DFT results

Crystal  Space group  Functional  Bulk modulus B0 [GPa]
Sc4MgRu  No. 123  r²SCAN  67
CaPd5P  No. 123  r²SCAN  136
HfZrPd  I4mm  r²SCAN  135
Ti3NbO8  No. 10  r²SCAN+U  217
PdPtAl2  P21  r²SCAN  185
Ba4SbPO  No. 107  r²SCAN+rVV10  40
Ca4Cu3Au  Pmm2  r²SCAN  43
TiTa8  I4/mmm  r²SCAN  186
Pd4In3Ga  No. 146  r²SCAN  126
Ca2NbIr3  P63/mmc  r²SCAN  158
Sc4IrIn3  P4/mmm  r²SCAN  83
Ti5Al2C2N  No. 166  r²SCAN  166
monoclinic Nb6C5  -  r²SCAN  249
Y8GaP3Se4  No. 166  r²SCAN  79
V2CrAl  P4/mmm  r²SCAN  120
Zr4TiSiSb2  No. 140  r²SCAN  127
Y4ZnIn3  P4/mmm  r²SCAN  64
YbPtIn  No. 189  r²SCAN  94
PdCuAg  No. 107  r²SCAN  144
Nb6CrGa  No. 200  r²SCAN  168
Hf2ZrInB  No. 123  r²SCAN  128
Mn3FeAl4  No. 123  r²SCAN  105
Mg2Zr2Zn  I4/mmm  r²SCAN  66
Mg2RhPt  No. 123  r²SCAN  132